DFT results

fluorite-type Al$_2$Cu, (110) slab, 8.2 Å thick film; GGA-PBE; DOS within ~0.2 eV of E$_F$: 0.496 states/eV per atom
Co2 Si2 Ti1 V1 in Pmn2$_1$, (100) slab, 7.2 Å thick film; GGA-PBEsol; DOS within ~0.2 eV of E$_F$: 1.183 states/eV per atom
fcc elemental ruthenium, (001) slab, 20.7 Å thick film; GGA-PBE (remark: doubtful); DOS within ~0.2 eV of E$_F$: 1.252 states/eV per atom
TiSi2, (001) film, about 8 Å thick, with V for the outermost Ti; GGA-PBE; DOS within ~0.2 eV of E$_F$: 0.688 states/eV per atom
InAl3 in P63/mmc; GGA-PBE (remark: doubtful); DOS within ~0.2 eV of E$_F$: 0.385 states/eV per atom
PdSi in P213, (001) surface, 7.3 Å film; optB88-vdW; DOS within ~0.2 eV of E$_F$: 0.326 states/eV per atom
LiCuPb in P63/mmc; GGA-PBE; DOS within ~0.2 eV of E$_F$: 0.279 states/eV per atom
Li1 Zn1 in Pm$\bar{3}$m; GGA-PBE; DOS within ~0.2 eV of E$_F$: 0.302 states/eV per atom; Fermi velocity averaged over the Fermi surface: 10.41 10⁵ m/s
Ge2 Hf1 Si4 Ta2 in C222, (001) slab, 6.7 Å thick film; WC; DOS within ~0.2 eV of E$_F$: 0.850 states/eV per atom
Mo1 Nb1 S4 in Cm; r²SCAN+D3(BJ); DOS within ~0.2 eV of E$_F$: 0.461 states/eV per atom
α-niobium hemicarbide in Pnma, (100) slab, 10.9 Å thick film; r²SCAN; DOS within ~0.2 eV of E$_F$: 0.596 states/eV per atom
Mo1 N2 V1 in P$\bar{6}$m2, (11$\bar{2}$0) slab, 4.2 Å thick film; DFT-LDA; DOS within ~0.2 eV of E$_F$: 0.905 states/eV per atom
NiAg2Al5 in Pmm2, (110) surface, 11.6 Å film; GGA-PBEsol; DOS within ~0.2 eV of E$_F$: 0.377 states/eV per atom
B2 CoFe, (110) slab, 5.9 Å thick film; r²SCAN; DOS within ~0.2 eV of E$_F$: 0.551 states/eV per atom; maximum local spin moment: 3.102 μB
Co5 Fe2 in C2/m, (100) slab, 7.9 Å thick film; GGA-PBE; DOS within ~0.2 eV of E$_F$: 1.194 states/eV per atom; near-E$_F$ spin polarization: -72.71 %; maximum local spin moment: 2.921 μB
copper indium oxide in R3m; GGA-PBE; DOS within ~0.2 eV of E$_F$: 0.400 states/eV per atom; Fermi velocity averaged over the Fermi surface: 1.845 10⁵ m/s